DFT results

When the point defect Oᵢ in cubic HfV₂O₇ (Pa3̄) (in the growth that favours it most) is calculated with r2SCAN with HSE06 band edges, the E_form at the VBM (q = +2) is 0.33 eV, the E_form at the VBM (q = +1) is 0.71 eV, the E_form at the VBM (q = 0) is 2.26 eV and the E_form at the VBM (q = -2) is 7.20 eV.
We ran r2SCAN+rVV10 with HSE06 band edges on Mg on Sm's site in NaSmSe2 (R-3m) (in the growth that favours it most) and found that its E_form at the VBM (q = +1) is 0.87 eV, its E_form at the VBM (q = 0) is 0.91 eV and its E_form at the VBM (q = -1) is 1.30 eV.
When the point defect Hᵢ in Ba₂SrO₃ (Immm) (in the growth that favours it most) is calculated with r2SCAN with HSE06 band edges, the E_form at the VBM (q = +1) is -1.16 eV and the E_form at the VBM (q = -1) is 4.40 eV.
When interstitial H in P4ON6 (Pnnm) (in the growth that favours it most) is calculated with r2SCAN with HSE06 band edges, the E_form at the VBM (q = +1) is -1.54 eV, the E_form at the VBM (q = 0) is 2.56 eV and the E_form at the VBM (q = -1) is 4.80 eV.
When the point defect V_Hg in Hg₂GeO₄ (Fddd) (in equilibrium with the phases into which the crystal would decompose) is calculated with r2SCAN+rVV10 with HSE06 band edges (remark: further charges may be stable), the E_form at the VBM (q = 0) is 4.26 eV, the E_form at the VBM (q = -1) is 5.11 eV and the E_form at the VBM (q = -2) is 6.38 eV.
We ran r2SCAN with HSE06 band edges on Al on Mg's site in MgGeP2 (I-42d) (in the growth that favours it most) (remark: further charges may be stable) and found that its E_form at the VBM (q = +1) is -0.62 eV and its E_form at the VBM (q = -1) is 3.70 eV.
When Cr on Ga's site in GaTeCl (Pnnm) (in the growth that favours it most) is calculated with r2SCAN+rVV10 with HSE06 band edges, the E_form at the VBM (q = +1) is 1.37 eV, the E_form at the VBM (q = 0) is 1.61 eV, the E_form at the VBM (q = -1) is 3.21 eV, the E_form at the VBM (q = -2) is 5.99 eV and the E_form at the VBM (q = -3) is 8.46 eV.
We ran r2SCAN+rVV10 with HSE06 band edges on the point defect Sr_Ag in CsAgO (I4/mmm) (in the growth that favours it most) and found that its E_form at the VBM (q = +1) is 1.15 eV, its E_form at the VBM (q = 0) is 3.36 eV and its E_form at the VBM (q = -1) is 6.67 eV.
When the point defect Cl_S in Sc₂S₃ (C2/m) (site 4i at 0.26 0 0.76, in the growth that favours it most) is calculated with r2SCAN with HSE06 band edges, the E_form at the VBM (q = +1) is -1.43 eV and the E_form at the VBM (q = 0) is 0.47 eV.
We ran r2SCAN with HSE06 band edges on the point defect Sc_Y in YSc₃O₆ (P2₁/m) (in the growth that favours it most) (remark: further charges may be stable) and found that its E_form at the VBM (q = 0) is 0.60 eV.
When the point defect Cl_O in MgSiO₃ ilmenite (in the growth that favours it most) is calculated with r2SCAN with HSE06 band edges (remark: further charges may be stable), the E_form at the VBM (q = +1) is -0.56 eV and the E_form at the VBM (q = -1) is 14.84 eV.
When Hf vacancy in perovskite SrHfS3 (Pnma) (in the growth that favours it most) is calculated with r2SCAN with HSE06 band edges, the E_form at the VBM (q = -2) is 5.35 eV and the E_form at the VBM (q = -4) is 7.22 eV.